Simulation summary

| Crystal | Space group | Case | Method | Result |
|---|---|---|---|---|
| ordered Pt₅Ga₀.₅Al₀.₅P | #47 | +1.5% uniaxial strain along [100] | GGA-PBEsol | average DOS within approximately ±0.4 eV of the Fermi level 0.209 states/eV per atom; ΔE vs. the undeformed cell 1.623 meV/atom; applied uniaxial stress (σ > 0 for tension) 2.286 GPa |
| Ba₃ZrTi₂Se₉ | #99 | -2.4% biaxial strain in the (100) plane | GGA-PBEsol | average DOS within approximately ±0.4 eV of the Fermi level 0.259 states/eV per atom; ΔE vs. the undeformed cell 9.732 meV/atom; mean in-plane stress (negative in compression) -2.905 GPa |